r2SCAN+rVV10 run on orthorhombic K₂S₃(110) with a monoclinic Sc₂Si₂O₇(010) overlayer finished: W_sep = 0.67 J m⁻², shortest interfacial contact distance = 2.53 angstrom, interfacial dipole = 0.22 eV
r2SCAN+rVV10 run on Pb(111) on ZrN(001) (rock salt structure) finished: W_sep = 1.25 J m⁻², work of adhesion (capped at twice the metal surface energy) = 0.93 J m⁻², wetting angle = 0 °
r2SCAN+rVV10 run on SiC(110) [F-43m] with an orthorhombic Rb₂S₃(100) overlayer finished: W_sep = 0.91 J m⁻², shortest interfacial contact distance = 2.21 angstrom, interfacial dipole = -1.21 eV
r2SCAN+rVV10 run on rock-salt KI(100) with a monoclinic Ba₃As₁₄(001) overlayer finished: W_sep = 0.15 J m⁻², shortest interfacial contact distance = 3.38 angstrom, interfacial dipole = 0.09 eV
r2SCAN+rVV10 run on Fe(110) bonded to NbC(110) finished: W_sep = 4.55 J m⁻², work of adhesion (capped at twice the metal surface energy) = 4.55 J m⁻², wetting angle = 53 °, interface distance d_int = 1.63 angstrom
r2SCAN+rVV10 run on scheelite CaWO₄(001) with a cubic CsH(100) overlayer finished: W_sep = 0.28 J m⁻², shortest interfacial contact distance = 2.20 angstrom, interfacial dipole = -1.15 eV
r2SCAN+rVV10 run on Sr(001) bonded to Y-ended YB₂(0001) finished: W_sep = 1.07 J m⁻², work of adhesion (capped at twice the metal surface energy) = 0.84 J m⁻², wetting angle = 0 °, interface distance d_int = 3.49 angstrom
r2SCAN+rVV10 run on P63/mmc Ti(0001) on Fm-3m MgS(100) (remark: this method failed a lab check: work of separation) finished: W_sep = 1.75 J m⁻²
r2SCAN+rVV10 run on trigonal TiS₂(0001) with a tetragonal YPO₄(100) overlayer finished: W_sep = 0.37 J m⁻², shortest interfacial contact distance = 2.89 angstrom, interfacial dipole = 0.15 eV
r2SCAN+rVV10 run on orthorhombic MgB₄(101) with a TiO₂(100) [P4₂/mnm] overlayer finished: W_sep = 1.69 J m⁻², shortest interfacial contact distance = 1.48 angstrom, interfacial dipole = 2.12 eV
r2SCAN+rVV10 run on orthorhombic Sb₂S₃(100) with a cubic YNiBi(110) overlayer finished: W_sep = 1.32 J m⁻², shortest interfacial contact distance = 2.15 angstrom, interfacial dipole = -1.07 eV
r2SCAN+rVV10 run on rhombohedral GeSb₂Te₄(0001) with a monoclinic MoO₂(10-1) overlayer (remark: this method failed a lab check: work of separation) finished: W_sep = 0.28 J m⁻²